AuBiO2(110) (space group P2_1/m, monoclinic), 9.2 Å thick film; DFT (PBEsol); IP 5.6 eV
InGa3Se4, sheet; hybrid DFT (HSE06) (remark: doubtful); IP 6.4 eV
Bi2Te2Se(010) (space group P2_1/m, monoclinic), 4.3 Å thick film; HSE12s; IP 5.7 eV
InGaBP3(010) (space group Cm, monoclinic), 3.7 Å thick film; DFT (r2SCAN); IP 5.7 eV
Ca4N2BrI(11-20) (space group R-3m, rhombohedral), 7.4 Å thick film; r2SCAN+rVV10+SOC; IP 3.5 eV
Cs2TlRuF6(110) (space group Fm-3m, cubic), 13.0 Å thick film; r2SCAN+D3(BJ)-ATM; IP 3.9 eV
Mg2AgAlS4(100) (space group I-42m, tetragonal), 8.5 Å thick film; HSE12s; IP 7.0 eV
ScInSe2 (space group R3m), (11-20) surface, 5.7 Å film; hybrid DFT (HSE06); IP 5.1 eV
MgHg2ZnTe4(11-20) (space group R3m, rhombohedral), 4.5 Å thick film; DFT (PBEsol); IP 5.3 eV
VPtSe4 (space group C2/m, monoclinic), atomically thin sheet, 1L; HSE06+D3(BJ) (remark: doubtful: this k-mesh is coarse for a metal); IP 5.6 eV
HfZr3S8, atomically thin sheet; hybrid DFT (HSE06); IP 7.1 eV
Sn3S2Se4, Se_Sn^{×} center (next to 4 S and 2 Se) in a sheet, 27-atom supercell; hybrid DFT (HSE06); IP 6.5 eV
Sn2Ge3C (space group Imm2), (100) surface, 9.7 Å film; HISS; IP 4.8 eV
Zn6Se5Te(10-10) (space group P31m, trigonal), 12.1 Å thick film; DFT (r2SCAN); IP 5.9 eV
SrTe3(100) (space group P-42_1m, tetragonal), 3.9 Å thick film; hybrid DFT (HSE06); IP 4.9 eV
Zn6S5Te(100) (space group C2, monoclinic), 5.8 Å thick film; vdW-DF3-opt2; IP 5.8 eV
AgAlSe2(11-20) (space group R-3m, rhombohedral), 3.7 Å thick film; DFT (r2SCAN); IP 6.1 eV
Cd2ZnS2Te(010) (space group Imm2, orthorhombic), 8.4 Å thick film; HSE12+SOC; IP 5.7 eV
MnSe2O5 (space group C2/c), (001) surface, 12.7 Å film; DFT (r2SCAN); IP 5.1 eV
cryolite-type Na3ScF6(001), 8.1 Å thick film; HISS; IP 10.0 eV
RbNaHg2Br6(11-20) (space group R-3, rhombohedral), 14.2 Å thick film; DFT (PBEsol) (remark: doubtful: the cells may differ in a second way, such as a distortion that only some of them made, so their differences needn't come from the stated change); IP 6.8 eV
FrLiPo(100) (space group P4/nmm, tetragonal), 12.9 Å thick film; DFT (PBEsol); IP 3.8 eV
Th2S2SeH2, atomically thin sheet; PBEsol+SOC; IP 7.1 eV
Rb2LiAlH6(110) (space group Fm-3m, cubic), 8.4 Å thick film; HISS; IP 5.3 eV